Compound, Case, Theory, Remark, Result
the reaction RhH(CO)3* → Rh(CO)3* + H* on Rh(111), -, harmonic transition-state theory on r2SCAN+rVV10//rev-vdW-DF2, the same calculation in rev-vdW-DF2 missed its lab check on barriers; the slab's lower magnetic state isn't used, log₁₀ of the forward rate constant kf (s⁻¹) at 200 °C 12.1; log₁₀ of the forward rate constant kf (s⁻¹) at 300 °C 12.2; log₁₀ of the forward rate constant kf (s⁻¹) at 400 °C 12.3; base-10 logarithm of the per-site reverse rate constant in s⁻¹ at 300 °C and unit coverages 8.7
splitting of chemisorbed TaCl₃ into adsorbed TaCl₂ and a chlorine adatom on Al-terminated Al₃Ta(110), -, harmonic transition-state theory on rev-vdW-DF2, this method missed its lab check on barriers, log₁₀ of the forward rate constant kf (s⁻¹) at 200 °C 9.0; log₁₀ of the forward rate constant kf (s⁻¹) at 300 °C 9.6; log₁₀ of the forward rate constant kf (s⁻¹) at 400 °C 10.1; base-10 logarithm of the per-site reverse rate constant in s⁻¹ at 300 °C and unit coverages 9.2; log₁₀ of the surface reaction probability per collision from the gas phase at 300 °C 0.0
Al(CH₃)ClI* fragmentation step giving AlClI* + CH₃* on an Al₃Sc(111) slab with an Al/Sc mixed termination, -, harmonic transition-state theory on r2SCAN+rVV10//rev-vdW-DF2, the same calculation in rev-vdW-DF2 missed its lab check on barriers, log₁₀ of the forward rate constant kf (s⁻¹) at 200 °C 2.1; log₁₀ of the forward rate constant kf (s⁻¹) at 300 °C 3.8; log₁₀ of the forward rate constant kf (s⁻¹) at 400 °C 5.1; base-10 logarithm of the per-site reverse rate constant in s⁻¹ at 300 °C and unit coverages 7.8; log₁₀ of the surface reaction probability per collision from the gas phase at 300 °C 0.0
surface reaction Mo(cyclo[C(CH₂CH₂)CHCHCHCH])_ads → Mo_ads + cyclo[C(CH₂CH₂)CHCHCHCH]_ads on Mo(110), -, harmonic transition-state theory on optB88-vdW//rev-vdW-DF2, "the same calculation in rev-vdW-DF2 missed its lab check on barriers; the barrier may be far too high, as the path may not begin at the reactant's lowest pose; DFT didn't follow the whole path", log₁₀ of the forward rate constant kf (s⁻¹) at 200 °C 4.0; log₁₀ of the forward rate constant kf (s⁻¹) at 300 °C 5.6; log₁₀ of the forward rate constant kf (s⁻¹) at 400 °C 6.7; base-10 logarithm of the per-site reverse rate constant in s⁻¹ at 300 °C and unit coverages 3.8
the reaction CH3C(C)C(C)CH* + O* → CH2C(C)C(C)CH* + OH* on Ru(10-11), -, harmonic transition-state theory on optB88-vdW//rev-vdW-DF2, "the same calculation in rev-vdW-DF2 missed its lab check on barriers; the barrier may be too low, as DFT didn't follow the whole path", log10 of the forward reaction rate per site in s⁻¹ at unit coverages and 200 °C 0.1; log10 of the forward reaction rate per site in s⁻¹ at unit coverages and 300 °C 2.3; log10 of the forward reaction rate per site in s⁻¹ at unit coverages and 400 °C 3.8; base-10 logarithm of the per-site reverse rate constant in s⁻¹ at 300 °C and unit coverages 5.8
surface reaction MoF₃(ads) → MoF₂(ads) + F(ads) on the Mo/N-terminated (001) plane of β-Mo₂N, -, harmonic transition-state theory on r2SCAN+rVV10//rev-vdW-DF2, the same calculation in rev-vdW-DF2 missed its lab check on barriers, log₁₀ of the forward rate constant kf (s⁻¹) at 200 °C 6.8; log₁₀ of the forward rate constant kf (s⁻¹) at 300 °C 7.8; log₁₀ of the forward rate constant kf (s⁻¹) at 400 °C 8.6; base-10 logarithm of the per-site reverse rate constant in s⁻¹ at 300 °C and unit coverages 8.1
step in which adsorbed MoCl₅ and adsorbed SiH₃ react to give adsorbed MoCl₄ and adsorbed SiH₃Cl on Si-terminated tetragonal MoSi₂(112), -, harmonic transition-state theory on rev-vdW-DF2, "this method missed its lab check on barriers; only an estimate, as no saddle converged; further bonds break past the saddle", log10 of the forward reaction rate per site in s⁻¹ at unit coverages and 200 °C -5.3; log10 of the forward reaction rate per site in s⁻¹ at unit coverages and 300 °C -2.2; log10 of the forward reaction rate per site in s⁻¹ at unit coverages and 400 °C 0.1; base-10 logarithm of the per-site reverse rate constant in s⁻¹ at 300 °C and unit coverages 2.5
the reaction SiHCl3* → SiHCl2* + Cl* on Ni/Si-terminated NiSi(111) precovered with 2.6 Si per nm², 1.16 nm² cell, harmonic transition-state theory on RPBE//rev-vdW-DF2, "the reactant is unbound in this method, so this means little", log₁₀ of the forward rate constant kf (s⁻¹) at 200 °C -2.5; log₁₀ of the forward rate constant kf (s⁻¹) at 300 °C 0.1; log₁₀ of the forward rate constant kf (s⁻¹) at 400 °C 1.9
reaction Ti(CH3CH(CH3)O)N* + H* → TiN* + CH3CH(CH3)OH* on N/Ti-terminated TiN(100), -, harmonic transition-state theory on r2SCAN+rVV10//rev-vdW-DF2, "the same calculation in rev-vdW-DF2 missed its lab check on barriers; the saddle is only one stage's, and another may be higher; DFT didn't follow the whole path", log10 of the forward reaction rate per site in s⁻¹ at unit coverages and 200 °C -11.3; log10 of the forward reaction rate per site in s⁻¹ at unit coverages and 300 °C -6.8; log10 of the forward reaction rate per site in s⁻¹ at unit coverages and 400 °C -3.7; base-10 logarithm of the per-site reverse rate constant in s⁻¹ at 300 °C and unit coverages 9.5
dissociation of adsorbed CCCHCHO into adsorbed CCCHCO and H on Cu(111), -, harmonic transition-state theory on optB88-vdW//rev-vdW-DF2, the same calculation in rev-vdW-DF2 missed its lab check on barriers, log₁₀ of the forward rate constant kf (s⁻¹) at 200 °C 2.7; log₁₀ of the forward rate constant kf (s⁻¹) at 300 °C 4.7; log₁₀ of the forward rate constant kf (s⁻¹) at 400 °C 6.0; base-10 logarithm of the per-site reverse rate constant in s⁻¹ at 300 °C and unit coverages 11.8
the reaction Ti(CH3)F3* + H* → TiF3* + CH4* on Al-terminated Al3Ti(110), -, harmonic transition-state theory on RPBE//rev-vdW-DF2, -, log10 of the forward reaction rate per site in s⁻¹ at unit coverages and 200 °C 6.4; log10 of the forward reaction rate per site in s⁻¹ at unit coverages and 300 °C 7.7; log10 of the forward reaction rate per site in s⁻¹ at unit coverages and 400 °C 8.7; base-10 logarithm of the per-site reverse rate constant in s⁻¹ at 300 °C and unit coverages 2.7
H-elimination step cyclo[CH(O)CHCH₂CH₂CHCH]* → cyclo[CH(O)CHCH₂CHCHCH]* + H* on an Ir(211) slab, -, harmonic transition-state theory on RPBE//rev-vdW-DF2, -, log₁₀ of the forward rate constant kf (s⁻¹) at 200 °C 8.8; log₁₀ of the forward rate constant kf (s⁻¹) at 300 °C 9.5; log₁₀ of the forward rate constant kf (s⁻¹) at 400 °C 10.0; base-10 logarithm of the per-site reverse rate constant in s⁻¹ at 300 °C and unit coverages 4.9
reaction CuCl* → Cu* + Cl* on Al-terminated θ-CuAl2(001) precovered with 2.7 Al per nm², A = 1.46 nm², harmonic transition-state theory on RPBE//rev-vdW-DF2, the surface itself rearranges; an adsorbed state may be short-lived; the saddle has no imaginary mode on a rigid slab, log₁₀ of the forward rate constant kf (s⁻¹) at 200 °C 12.3; log₁₀ of the forward rate constant kf (s⁻¹) at 300 °C 12.3; log₁₀ of the forward rate constant kf (s⁻¹) at 400 °C 12.3
reaction Ni(Cp)* → Ni* + (Cp)* on Ni(111), -, harmonic transition-state theory on rev-vdW-DF2, this method missed its lab check on barriers, log₁₀ of the forward rate constant kf (s⁻¹) at 200 °C 8.2; log₁₀ of the forward rate constant kf (s⁻¹) at 300 °C 8.8; log₁₀ of the forward rate constant kf (s⁻¹) at 400 °C 9.2; base-10 logarithm of the per-site reverse rate constant in s⁻¹ at 300 °C and unit coverages 10.0
the reaction SiCl2N(C(CH3)(NCH(CH3)2))(CH(CH3)2)* → SiClN(C(CH3)(NCH(CH3)2))(CH(CH3)2)* + Cl* on Ni-terminated δ-Ni2Si(100) (axes b < a < c), -, harmonic transition-state theory on rev-vdW-DF2, "this method missed its lab check on barriers; the barrier may be too low, as DFT didn't follow the whole path", log₁₀ of the forward rate constant kf (s⁻¹) at 200 °C 10.7; log₁₀ of the forward rate constant kf (s⁻¹) at 300 °C 11.1; log₁₀ of the forward rate constant kf (s⁻¹) at 400 °C 11.4; base-10 logarithm of the per-site reverse rate constant in s⁻¹ at 300 °C and unit coverages 6.9
the reaction Rh(CH3CH(CH2)CH3)F* → Rh(CH3CH(CH2)CH3)* + F* on Al/Rh-terminated RhAl(110), -, harmonic transition-state theory on optB88-vdW//rev-vdW-DF2, the same calculation in rev-vdW-DF2 missed its lab check on barriers, log₁₀ of the forward rate constant kf (s⁻¹) at 200 °C 10.2; log₁₀ of the forward rate constant kf (s⁻¹) at 300 °C 10.7; log₁₀ of the forward rate constant kf (s⁻¹) at 400 °C 11.0; base-10 logarithm of the per-site reverse rate constant in s⁻¹ at 300 °C and unit coverages 6.8